Within HSE06 ΔSCF on r2SCAN+rVV10 geometries, an N atom (bonded to 2 H and N) of intact adsorbed N2H4 on dehydrated amorphous SiO2 with strained, exposed Si sites and 1.4 free OH/nm² (surface concentration Γ = 0.69 nm⁻²) (remark: not checked against measurements; one small patch, and a learned potential made the glass; the surface is metastable, as it has a lower form) is found to have a N 1s XPS chemical shift referenced to the N atom bonded to N and 2 H in the free N2H4 molecule of 1.13 eV.
Within HSE06 ΔSCF on r2SCAN+rVV10 geometries, an N atom (in CH5AlN; bonded to 2 H and Al; accepting 3 H bonds from N) of the adsorbed product of the step N-AlMe2* + NH3 → N-AlMe(NH2)* + CH4 (earlier: AlMe3 monomer binds at N-H and loses Me as CH4) on β-Si3N4(0001) with 6.0 NH2 and 6.0 NH per nm² (coverage 0.67 per nm²) (remark: not checked against measurements; the product may have lower forms) is found to have a N 1s XPS peak shift in binding energy, referenced to N with 3 bonded H neighbours in NH3 vapour of -3.80 eV.
An N atom (bonded to 2 C and Si, and to Hf of the surface) of intact adsorbed trimethyl(pyrrolidino)silane on am-HfO2 with a surface OH concentration of 6.7 per nm² (surface concentration Γ = 0.84 nm⁻²) was studied in HSE06 ΔSCF on r2SCAN+rVV10 geometries (remark: not checked against measurements; one small patch, and a learned potential made the glass), where its core-level N 1s binding-energy shift (relative to N bonded to 2 C and Si in gaseous SiMe3(NC4H8)) equals -0.07 eV.